| compound | space group | functional | remark | E_mix (ref. SrS and SrTe, both Fm-3m) [meV/atom] |
|---|---|---|---|---|
| ordered SrTe0.25S0.75 | Pm-3m | DFT (LDA) | doubtful: it includes the strain energy of another functional's geometry | 86.64 |